DFT results

Task: estimate the r²SCAN ΔSCF on r²SCAN+rVV10 geometries result for a surface Rh atom (bonded to 9 Rh, and to C of the adsorbate; 0.1 Å above the adsorbate-free surface's top heavy atom) beside intact adsorbed CoCp2 on bare Rh(111) (coverage 1.01 per nm²) (remark: its lab check passed, but had no case like this; partly dissociated, with a bond stretched by over 18%; includes a rearrangement of the slab).
Answer: E_B(Rh 3d5/2) (E_F = 0, calibrated to one experimental line) 307.03 eV, Rh 3d5/2 binding energy shift relative to the substrate peak -0.19 eV, initial-state contribution to the Rh 3d5/2 core-level shift relative to the substrate peak -0.42 eV and final-state contribution to the Rh 3d5/2 core-level shift relative to the substrate peak 0.23 eV